DFT results

Within transition-state theory with Eckart tunneling on PBE0-D3(BJ)//ωB97X-D3(BJ), MoBr4 + Si2Cl6 → Mo(SiCl3)Br3 + SiBrCl3 (silylation, gas phase) (remark: not checked against measurements) is found to have a log10(k∞/cm³ molecule⁻¹ s⁻¹) at 100 °C of -39.0, a log10(k∞/cm³ molecule⁻¹ s⁻¹) at 200 °C of -34.0, a log10(k∞/cm³ molecule⁻¹ s⁻¹) at 300 °C of -30.8 and a log10(k∞/cm³ molecule⁻¹ s⁻¹) at 400 °C of -28.4.

Within transition-state theory with Eckart tunneling on ωB97M-V//ωB97X-D3(BJ), the gas-phase protolysis Mo((CH3)3CN)2(N(CH3)2)2 + CH3CH(CH3)OH → Mo(CH3CH(CH3)O)((CH3)3CN)2(N(CH3)2) + HN(CH3)2 (remark: this method missed its lab check on rates) is found to have a log10(k∞/cm³ molecule⁻¹ s⁻¹) at 100 °C of -18.2, a log10(k∞/cm³ molecule⁻¹ s⁻¹) at 200 °C of -18.0, a log10(k∞/cm³ molecule⁻¹ s⁻¹) at 300 °C of -17.9 and a log10(k∞/cm³ molecule⁻¹ s⁻¹) at 400 °C of -17.8.

Within transition-state theory with Eckart tunneling on r2SCAN-D4//ωB97X-D3(BJ), the gas-phase ligand exchange Pt(CH3)2(cod) + BCl3 → Pt(CH3)(cod)Cl + BCl2CH3 (cod: 1,5-cyclooctadiene) (remark: not checked against measurements; a far lower saddle may exist) is found to have a log10(k∞/cm³ molecule⁻¹ s⁻¹) at 100 °C of -19.5, a log10(k∞/cm³ molecule⁻¹ s⁻¹) at 200 °C of -18.7, a log10(k∞/cm³ molecule⁻¹ s⁻¹) at 300 °C of -18.2 and a log10(k∞/cm³ molecule⁻¹ s⁻¹) at 400 °C of -17.9.

Within transition-state theory with Eckart tunneling on ωB97M-V//ωB97X-D3(BJ), the gas-phase reaction SiCl4 + CH3C(O)OH → SiCl3OC(CH3)(O) + HCl (remark: this method missed its lab check on rates; part of the path wasn't followed, so the barrier may be higher) is found to have a log10(k∞/cm³ molecule⁻¹ s⁻¹) at 100 °C of -23.3, a log10(k∞/cm³ molecule⁻¹ s⁻¹) at 200 °C of -21.5, a log10(k∞/cm³ molecule⁻¹ s⁻¹) at 300 °C of -20.3 and a log10(k∞/cm³ molecule⁻¹ s⁻¹) at 400 °C of -19.5.